At the r2SCAN level, Al on Hf's site in a stack of amorphous HfO2 between TaN(001) electrodes with 4.8 more O per nm² (2.7 Å from the electrode's outer plane at interface 1, at a site bonded to 1 N + 6 O, 8.0×10¹³ per cm²) (remark: one site in one model) shows a defect-to-electrode electron transfer (Bader charge analysis) of -0.39, a nearest-neighbor distance of the Al atom, to O of 1.79 Å and a Bader effective charge of the Al atom (negative = electrons gained) of 2.58 e.